Calculated properties

Within PBEsol, Hf$_{3}$Zr$_{3}$P$_{2}$As$_{2}$ in Cm is found to have a mean density of states in a window of roughly ±0.4 eV centred on E$_{F}$ of 0.589 states/eV per atom and a Hf$_{3}$PAs–Zr$_{3}$PAs mixing energy (Cmcm endmembers as reference) of -0.540 meV/atom.
Within HSE06+D3(BJ), Cl substituting for Te (next to 2 Sb and 1 Sc) in ScSbSe2Te in P1 (1 in 6) is found to have a substitutional energy of 0.05 eV.
Co$_{3}$Ag$_{4}$Cu$_{5}$ in P3m1 was studied in PBEsol+DMFT, where its maximum PM-phase persistent d-shell moment equals 1.296 Bohr magnetons and its maximum equal-time d-shell moment equals 1.753 Bohr magnetons.
Within PBEsol, the (100) surface of Pb4SnS3Se2 in Imm2 (8.4 Å film) is found to have a valence band maximum below the vacuum level of 4.59 eV.
Within r2SCAN, Mg$_{2}$SnSiAs$_{4}$ in I$\bar{4}$ is found to have an E$_{form}$ of -0.42 eV per atom.
Within BLYP, a neutral vacant Li site (next to 4 Li and 4 Tl) in Li$_{3}$Tl in Fm$\bar{3}$m (calculated in a cell of 32 atoms) is found to have a mean density of states in a window of roughly ±0.4 eV centred on E$_{F}$ of 0.405 states/eV per atom.
Within PBEsol, the (0001) surface of Co2PtNi3 in R-3m (6.2 Å film) is found to have a mean density of states in a window of roughly ±0.2 eV centred on E$_{F}$ of 1.349 states/eV per atom and a maximum atom-resolved spin moment of 1.924 Bohr magnetons.
Within PBEsol, the Sm$_{2}$Fe$_{2}$O$_{3}$Se$_{2}$ (100) surface in I4/mmm (film thickness 3.9 Å) is found to have a total magnetic moment per atom of 1.98 Bohr magnetons per atom.
An O atom occupying a F lattice site (site 2 of 6) in a sheet of ZnBi$_{2}$F$_{12}$ (2.78% O-doped) was studied in r²SCAN+D3(BJ), where its valence band maximum below the vacuum level equals 10.24 eV.
the Hf$_{2}$TiMoN$_{2}$ (010) surface in Amm2 (film thickness 7.5 Å) was studied in PBEsol, where its surface energy equals 2.73 J m⁻².
the NiSe (0001) surface in P6$_{3}$/m (film thickness 7.5 Å) was studied in PBEsol, where its mean density of states in a window of roughly ±0.2 eV centred on E$_{F}$ equals 0.805 states/eV per atom.
A Sb atom occupying a Ti lattice site (site 3 of 3) in Ti$_{5}$Al$_{2}$C$_{3}$ in R$\bar{3}$m (sublattice concentration 1/20) was studied in PBEsol, where its mean density of states in a window of roughly ±0.4 eV centred on E$_{F}$ equals 0.373 states/eV per atom.
Within r2SCAN, Bi$_{4}$P$_{4}$Te$_{3}$S in Pm (remark: doubtful: it includes the strain energy of another functional's geometry) is found to have a BiPTe–BiPS mixing energy (Pnma endmembers as reference) of 12.85 meV/atom.
Within revPBE0, RbCsAu$_{4}$AsP in F222 is found to have a lowest photon energy hν with α ≥ 10 μm⁻¹ of 2.546 eV, a reflectance at 589 nm of 27.90 %, a refractive index at 589 nm of 3.239, a refractive index at 193 nm of 1.413 and a k at 193 nm of 1.265.
Within PBEsol, the Co$_{3}$Ni (100) surface in I4/mmm (film thickness 3.5 Å) is found to have an average nearest-neighbor distance of 2.334 angstrom, a slab thickness d between the centres of the outermost atoms of 1.796 angstrom and a minimum distance between any two atoms of 2.323 angstrom.
Within r²SCAN+rVV10, a sheet of Ge2SnF8 is found to have a valence band maximum below the vacuum level of 7.36 eV.
BaCa3Pt6Cu2 in R3m was studied in SevenNet-0 (machine-learned potential), where its transverse acoustic velocity v$_{T}$ in polycrystalline form equals 1.708 km s⁻¹ and its Debye temperature from elastic wave velocities equals 213.6 K.
the W$_{2}$Mo (010) surface in Cmcm (film thickness 13.3 Å) was studied in r²SCAN+rVV10, where its vacuum work function equals 4.85 eV.
LaNiBi in F$\bar{4}$3m was studied in PET-OMat-S (machine-learned potential), where its mean atomic volume equals 25.5 Å^3/atom.
Within PET-OMat-S (machine-learned potential), Cd$_{2}$Pb$_{3}$Sn$_{3}$S$_{8}$ in Pmm2 is found to have an ω$_{max}$(Γ) of the simulation cell of 246.9 cm^-1 and a Pb$_{5}$Sn$_{3}$S$_{8}$–Cd$_{5}$Sn$_{3}$S$_{8}$ mixing energy (Pmm2 endmembers as reference) of 16.66 meV/atom.
Within LDA, a Cl atom occupying a N lattice site in CuBC$_{4}$N$_{4}$ in P$\bar{4}$3m (sublattice concentration 1/16) (remark: doubtful: it includes the strain energy of another functional's geometry) is found to have a substitutional energy of 3.72 eV.
A neutral La-on-K antisite in KLaFe2O6 in P4/mmm (40-atom cell, from the pure elements) was studied in WC (remark: doubtful: it includes the strain energy of another functional's geometry), where its defect formation energy equals -6.32 eV.
Within MS1, the SnGe$_{2}$Te$_{6}$ (110) surface in C2/c (film thickness 8.7 Å) (remark: doubtful: it includes the strain energy of another functional's geometry) is found to have a surface energy of 0.17 J m⁻².
Within vdW-DF2, a neutral vacant Al site (13-fold site) in TiCo$_{2}$Al$_{5}$ in I4/mmm (supercell size: 32 atoms, reference: pure elements) (remark: doubtful: it includes the strain energy of another functional's geometry) is found to have a defect formation energy of 2.12 eV.